Simulation summary

We ran DFT-r2SCAN on GaMoO4F in P4/nmm and found that its theoretical minimum direct energy gap is 3.53 eV.
When C15H12O7 in P-1 is calculated with DFT-HSE06, the theoretical minimum direct energy gap is 3.53 eV and the theoretical E_gap with SO coupling is 3.52 eV.
We ran DFT-HSE06 on Rb3P2Br9 in P-3m1 and found that its theoretical minimum direct energy gap is 2.04 eV and its theoretical E_gap with SO coupling is 2.02 eV.
We ran DFT-HSE06 on BaAsS2 in P21/c and found that its theoretical minimum direct energy gap is 2.08 eV and its theoretical E_gap with SO coupling is 1.99 eV.
When Na3VO3Se in R3c is calculated with DFT-HSE06, the theoretical minimum direct energy gap is 4.09 eV and the theoretical E_gap with SO coupling is 4.01 eV.
We ran r2SCAN+rVV10 on Cs2PrNdS4 in P2/m (remark: 4f levels left out) and found that its theoretical minimum direct energy gap is 2.40 eV.
When Ag2Se2O7 in C2/m is calculated with DFT-HSE06, the theoretical minimum direct energy gap is 2.45 eV and the theoretical E_gap with SO coupling is 1.93 eV.
We ran r2SCAN+U on AgCu2F4 in C2/c and found that its theoretical minimum direct energy gap is 0.61 eV.